r²SCAN gives Ca,Mo-codoped polar orthorhombic HfO2 (Pca2₁) with 6.25% Ca and 6.25% Mo on the cation sites (unstressed, one Hf28Ca2Mo2O64 SQS, uniform polarization inversion, SA-type oxygen displacement across the cation planes, Pbcm structure on the path) (remark: the same calculation in r2SCAN+rVV10 missed its lab check; real films switch at far lower fields) an ideal coercive field from the steepest point of the switching energy profile, forward of 18.7 MV/cm and an intrinsic coercive field for backward switching, from the steepest slope of the energy path of 17.5 MV/cm.
PBEsol predicts that orthorhombic Pca2₁ HfO2 with Si on 12.5% of cation sites, the dopants ordered in consecutive neighbouring cation planes perpendicular to the polar phase's a axis (Hf28Si4O64 simulation cell under stress-free conditions, homogeneous 180° switching with the roles of the ferroelectric and spacer layers reversed) (remark: the same calculation in r2SCAN+rVV10 missed its lab check; real films switch at far lower fields) has an ideal coercive field from the steepest point of the switching energy profile, forward of 19.9 MV/cm and an intrinsic coercive field for backward switching, from the steepest slope of the energy path of 14.5 MV/cm.
r²SCAN gives Sc-doped wurtzite AlN with Sc on 33.3% of cation sites (Al32Sc16N48 SQS (one configuration), (0001) film strained biaxially by +1%, homogeneous +P to -P or reverse switching through the layered hexagonal structure) (remark: the same calculation in r2SCAN+rVV10 missed its lab check; real films switch at far lower fields) an ideal coercive field from the steepest point of the switching energy profile, forward of 18.9 MV/cm and an intrinsic coercive field for backward switching, from the steepest slope of the energy path of 18.8 MV/cm.
PBEsol gives B-doped wurtzite AlN with B on 8.33% of cation sites (Al44B4N48 SQS (one configuration), (0001) film strained biaxially by +3%, homogeneous +P to -P or reverse switching through the layered hexagonal structure) (remark: the same calculation in r2SCAN+rVV10 missed its lab check; real films switch at far lower fields) an ideal coercive field from the steepest point of the switching energy profile, forward of 22.6 MV/cm and an intrinsic coercive field for backward switching, from the steepest slope of the energy path of 22.8 MV/cm.